{"formula": "PbBeGeO4", "sg": "Pnma", "case": "temperature: 300, mass of: Pb, mass: 40.0", "xc": "Boltzmann equation in PET-MAD, on a structure that the potential relaxed and DFT didn't, with Pb's mass set to 40", "average lattice thermal conductivity at 300 K from the Boltzmann transport equation (machine-learned potential, mass of one element changed) [W m⁻¹ K⁻¹]": 5.49, "phonon thermal conductivity κ_ph in the best heat-conducting direction at 300 K with the mass of one atomic species altered (Boltzmann transport, machine learning interatomic potential) [W m⁻¹ K⁻¹]": 6.55, "lattice thermal conductivity along the least conductive direction at 300 K (BTE, machine-learned potential, atomic mass of one element changed) [W m⁻¹ K⁻¹]": 4.02, "ratio of κ_ph along the most conductive direction to that along the least conductive at 300 K with one element assigned a different mass (Boltzmann transport, ML force field)": 1.63, "mean lattice thermal conductivity κ_l at 300 K from Boltzmann transport using an ML potential, with all elements monoisotopic and one assigned a different mass [W m⁻¹ K⁻¹]": 5.52, "mean relative phonon linewidth at 300 K (BTE, machine-learning potential, one element's mass changed) [%]": 1.8}
{"formula": "NiPb", "sg": "#194", "xc": "PBEsol, at 300 K with vibrations", "vibrationally corrected PBEsol equilibrium volume at 300 K [Å³/atom]": 18.58}